{"formula": "Y7In2Se3", "sg": "C2/m", "case": "+3% biaxial strain in the (001) plane", "xc": "PBEsol", "E_strain [meV/atom]": 11.22, "half-trace of the in-plane stress tensor (compression negative) [GPa]": 2.210}
{"formula": "Ba2Au4Zn3Ga", "sg": "P-4m2, tetragonal", "case": "+4.5% biaxial strain in (001), no Poisson relaxation", "xc": "PBEsol", "remark": "doubtful", "E_strain [meV/atom]": 33.17}
{"formula": "Fe2Co3Pt", "sg": "P-3m1", "case": "-2.4% uniaxial strain along [0001]", "xc": "EAM (force field)", "E_strain [meV/atom]": 7.360, "axial stress under uniaxial loading (tensile positive) [GPa]": -8.972}
{"formula": "In2Al4P3Sb3", "sg": "P3m1, trigonal", "case": "under biaxial strain of -2% in the (0001) plane", "xc": "PBEsol", "E_strain [meV/atom]": 8.684, "half-trace of the in-plane stress tensor (compression negative) [GPa]": -2.543}
{"formula": "ScNb3C2P2", "sg": "P3m1, trigonal", "case": "-0.5% axial strain in the [1-100] direction", "xc": "PET-OMAD-S (machine-learned potential)", "E_strain [meV/atom]": 0.272, "axial stress under uniaxial loading (tensile positive) [GPa]": -1.258}
{"formula": "SrAuIn", "sg": "Pnma", "case": "+2.25% biaxial strain in the (001) plane", "xc": "PET-OMat-S (machine-learned potential)", "E_strain [meV/atom]": 3.269, "half-trace of the in-plane stress tensor (compression negative) [GPa]": 0.763}
{"formula": "B1 YN", "case": "+1.5% axial strain in the [001] direction", "xc": "r2SCAN", "E_strain [meV/atom]": 2.896, "axial stress under uniaxial loading (tensile positive) [GPa]": 4.114}
{"formula": "Ag2GeS3", "sg": "Cmc21, orthorhombic", "case": "-3.6% axial strain in the [010] direction", "xc": "SOGGA", "E_strain [meV/atom]": 4.103, "axial stress under uniaxial loading (tensile positive) [GPa]": -1.662}
{"formula": "NbNi2", "sg": "Fd-3m, cubic", "case": "under biaxial strain of +1.6% in the (001) plane", "xc": "PET-OMat-S (machine-learned potential)", "E_strain [meV/atom]": 5.979, "half-trace of the in-plane stress tensor (compression negative) [GPa]": 4.478}
{"formula": "Bi2Ge2O7", "sg": "Fd-3m, cubic", "case": "+2.4% axial strain in the [001] direction", "xc": "PBEsol", "E_strain [meV/atom]": 4.566, "axial stress under uniaxial loading (tensile positive) [GPa]": 5.312}
{"formula": "zinc-blende BeSe", "sg": "F-43m", "case": "-2% biaxial strain in the (111) plane", "xc": "GFN1-xTB (tight binding)", "E_strain [meV/atom]": 10.10, "half-trace of the in-plane stress tensor (compression negative) [GPa]": -4.941}
{"formula": "MgMoF6", "sg": "P-31c, trigonal", "case": "under biaxial strain of +1.6% in the (0001) plane", "xc": "CHGNet 0.3.0 (machine-learned potential)", "E_strain [meV/atom]": 0.975, "half-trace of the in-plane stress tensor (compression negative) [GPa]": 0.671}
{"formula": "FeCoPd4Ni5", "sg": "Cm, monoclinic", "case": "+3% biaxial strain in (001), no Poisson relaxation", "xc": "EAM (force field)", "E_strain [meV/atom]": 22.71, "half-trace of the in-plane stress tensor (compression negative) [GPa]": 9.056}
{"formula": "YMnFeGe2", "sg": "I-4m2, tetragonal", "case": "+1.5% biaxial strain in (001), no Poisson relaxation", "xc": "PBEsol", "E_strain [meV/atom]": 5.914, "half-trace of the in-plane stress tensor (compression negative) [GPa]": 4.115}
{"formula": "NiTiO3", "sg": "R32, rhombohedral", "case": "under biaxial strain of -4.5% in the (0001) plane", "xc": "rigid-ion Morse (force field)", "remark": "not the ground state", "E_strain [meV/atom]": 57.17, "half-trace of the in-plane stress tensor (compression negative) [GPa]": -21.19}
{"formula": "Fe2Pt5Ni3", "sg": "C2/m, monoclinic", "case": "+2% axial strain in the [010] direction", "xc": "EAM (force field)", "E_strain [meV/atom]": 1.154, "axial stress under uniaxial loading (tensile positive) [GPa]": 1.438}
{"formula": "VPd5", "sg": "Cmmm, orthorhombic", "case": "-2.4% biaxial strain in (100), no Poisson relaxation", "xc": "MEAM (force field)", "E_strain [meV/atom]": 25.95, "half-trace of the in-plane stress tensor (compression negative) [GPa]": -12.73}
{"formula": "CdTiO3", "sg": "Pnma", "case": "+1.6% uniaxial strain along [001]", "xc": "PET-OMAD-S (machine-learned potential)", "E_strain [meV/atom]": 2.009, "axial stress under uniaxial loading (tensile positive) [GPa]": 3.716}
{"formula": "Cu2HgGeSe3Te", "sg": "Cm", "case": "+3.6% uniaxial strain along [010]", "xc": "PET-MAD-S 1.6 (machine-learned potential)", "E_strain [meV/atom]": 5.373, "axial stress under uniaxial loading (tensile positive) [GPa]": 1.921}
{"formula": "Hf2W7", "sg": "P-3m1, trigonal", "case": "under biaxial strain of -2% in the (0001) plane", "xc": "PET-OMAD-S (machine-learned potential)", "E_strain [meV/atom]": 14.12, "half-trace of the in-plane stress tensor (compression negative) [GPa]": -6.880}
{"formula": "Cs4RbCuSb2", "sg": "R-3m, rhombohedral", "case": "+2% axial strain in the [1-100] direction", "xc": "PET-MAD-S 1.6 (machine-learned potential)", "E_strain [meV/atom]": -1.009, "axial stress under uniaxial loading (tensile positive) [GPa]": -0.122}
{"formula": "MgMnMo2O8", "sg": "P2, monoclinic", "case": "under biaxial strain of +0.5% in the (010) plane", "xc": "SevenNet-l3i5 (machine-learned potential)", "E_strain [meV/atom]": 0.374, "half-trace of the in-plane stress tensor (compression negative) [GPa]": 1.032}
{"formula": "Cd3Zn5S6Te2", "sg": "P3m1, trigonal", "case": "under biaxial strain of -0.8% in the (0001) plane", "xc": "Stillinger-Weber (force field)", "E_strain [meV/atom]": 1.750, "half-trace of the in-plane stress tensor (compression negative) [GPa]": -1.497}
{"formula": "CuAu-ordered GaP0.5As0.5", "sg": "P-4m2, tetragonal", "case": "under biaxial strain of +2% in the (001) plane", "xc": "PET-OMat-S (machine-learned potential)", "E_strain [meV/atom]": 5.947, "half-trace of the in-plane stress tensor (compression negative) [GPa]": 2.084}